Ca5MgO6 (C2/m) by r²SCAN → G-modulus 84 GPa, Young's modulus E 204 GPa
Ag4 Ga2 La1 (Cmmm, orthorhombic) by r²SCAN → G-modulus 31 GPa, Young's modulus E 83 GPa
BaYCuTe3 (Cmcm), (130) surface by r²SCAN → surface energy 0.35 J/m^2
Gd3AlO6 (Cmc21) by r2SCAN, with HSE06's ε∞ → static k value 14.3
Nb3In (Pm-3n) by r²SCAN → magnetic moment per atom 0.00 μ_B/atom
Cu1 Te2 Y1 (P3m1, trigonal) by r2SCAN+rVV10 → m*$_{DOS}$,e 1.59 m₀, m*$_{DOS}$,h 0.91 m₀, closest approach in energy of the next band to the lowest conduction band in the vicinity of the CBM 1.67 eV, minimum directional electron effective mass 0.44 m₀, maximum directional electron effective mass 1.12 m₀, magnitude of the exchange splitting of the conduction band edge 0.00 eV
CaMgO2 (R-3m) by r2SCAN+rVV10 → magnetic moment per atom 0.00 μ_B/atom
Co2 Fe8 Ga1 (C2/m, monoclinic) by r²SCAN → mass density 8.20 g/cm^3, decomposition energy (negative if stable) 26 meV per atom, cohesive energy (E$_{coh}$) 4.62 eV/atom, N(E$_{F}$) 0.46 per eV per atom
Fe3 Ir2 (C2/m, monoclinic), dilute As impurity by r²SCAN → ΔH$_{sol}$(As) 0.58 eV, heat of solution of arsenic at its solubility limit 1.28 eV, volume change per As solute atom 3.0 Å3
NdMnO3 (Pnma) by r2SCAN+U → E$_{f}$ -2.97 eV/atom
Bi1 O32 Sc15 Zn8 (R-3m, rhombohedral) by HSE → mean atomic volume 12.1 Å³/atom
ordered PbTe$_{0.5}$S$_{0.5}$ (R-3m, rhombohedral), (21-34) facet by r²SCAN → surface energy 0.25 J/m^2
I2 O4 Sr3 Te1 (Amm2, orthorhombic) by r²SCAN → mean atomic volume 23.3 Å³/atom
Ba2Zn2(PO4)2(TeO3) (P21/c) by HSE → calculated lowest direct bandgap 5.68 eV
Mn3 Ni12 Sb1 (P4/mmm, tetragonal), (001) facet by PET-MAD, on structures that it relaxed and DFT didn't (remark: on (001), next to Ni) → H$_{2}$ dissociation barrier from the adsorbed state, with energies and relaxed structures from a machine-learned interatomic potential 0.15 eV, transition-state energy for H$_{2}$ dissociation (MLIP energies and geometries) -0.03 eV, H$_{2}$ dissociation final-state energy E$_{FS}$ (adjacent fragments, ML potential energies and geometries) -0.86 eV
As1 Au1 Cu2 Te4 (I-42m, tetragonal) by r2SCAN+rVV10 → G-modulus 20 GPa, Young's modulus E 54 GPa
Al2 Ti1 (Cmmm, orthorhombic) by r²SCAN → rms Fermi velocity 4.55 10⁵ m/s, ω$_{p}$ (E ∥ a) 3.47 eV, plasma frequency along the b axis 4.07 eV, Drude plasma frequency for E ∥ c 3.00 eV
NaBa2O (Cmme) by r2SCAN+rVV10 → mean atomic volume 44.4 Å³/atom
Ca4 O5 Zn1 (C2/m, monoclinic) by r²SCAN → mean atomic volume 12.9 Å³/atom
Cd11 Hg12 O24 Ti1 (C2/m, monoclinic) by r²SCAN → bulk modulus B 93 GPa
HfNb2Re (Immm), interstitial H by r²SCAN → single-atom hydrogen binding energy in the host 0.34 eV, relaxation volume of one H interstitial 3.0 Å3, change in total magnetization of the cell upon insertion of one H atom 0.00 Bohr magnetons
Li1 Mn1 O6 Si2 (P-1, triclinic) by r2SCAN+U → bulk modulus B 100 GPa
Hf5 N1 Si3 (P6$_{3}$/mcm, hexagonal), (10-11) facet by r²SCAN → surface energy 2.17 J/m^2
SrNi6Ge4 (P-6m2) by r²SCAN → mean atomic volume 13.9 Å³/atom
Ca2 O8 Ti3 (C2/m, monoclinic) by HSE → mean atomic volume 12.3 Å³/atom
LiGdTe2 (R-3m) by HSE → calculated lowest direct bandgap 2.48 eV, calculated E$_{gap}$ with SO coupling 1.07 eV
Ag1 Cd1 Ga1 Te3 (I-42d, tetragonal) by derived from HSE06, and from the study of doping limits (r2SCAN+rVV10, against HSE06's band edges) → energy difference between the n-type and p-type doping limits 0.63 eV
Er2RhAl4Ge2 (I4/mmm) by r²SCAN → mean atomic volume 18.7 Å³/atom
Ag4 Nd3 Sn4 (Immm, orthorhombic) by r²SCAN → bulk modulus B 78 GPa
marcasite-type RuP2 (Pnnm) by r²SCAN → bulk modulus B 200 GPa
Cu1 V2 (Immm, orthorhombic), non-spin-polarized by r²SCAN → E$_{f}$ 0.15 eV/atom
Heusler ScPd2Sn (Fm-3m), (211) surface by r²SCAN → surface energy 1.36 J/m^2